DFT results

Hg3Cs2S4 (space group Ibam, orthorhombic) by r2SCAN, corrected for spin-orbit coupling -> formation enthalpy -0.7 eV/atom
cubic La2O3 (space group Ia-3) by rev-vdW-DF2 -> formation enthalpy -3.6 eV/atom [lab value: La2O3 (A-type hexagonal, P-3m1): formation enthalpy = -1793.7 kJ/mol]
ordered Mg0.75Cd0.25 (space group P63/mmc, hexagonal) by r2SCANh -> formation enthalpy -0.1 eV/atom [lab value: formation enthalpy = -22.6 kJ/mol for Mg3Cd (DO19)]
spinel Sc2ZnS4 by r2SCAN -> formation enthalpy -1.9 eV/atom
cobalt thiophosphate (space group C2/m, monoclinic) by r2SCAN -> formation enthalpy -0.4 eV/atom
AgTlSe2 (space group P-31m, trigonal) by revTPSS -> formation enthalpy 0.1 eV/atom
tetrahydroxydiborane (space group P21/c, monoclinic) by BLYP (remark: it relaxed far from the starting structure) -> formation enthalpy -1.4 eV/atom [lab value: H4B2O4 (phase not stated): formation enthalpy = -1410 kJ/mol (single crystal, 298.15 K, solution reaction calorimetry)]
corrosive sublimate (space group Pnma, orthorhombic) by HSEsol -> formation enthalpy -0.7 eV/atom [lab value: formation enthalpy = -224.3 kJ/mol (298.15 K)]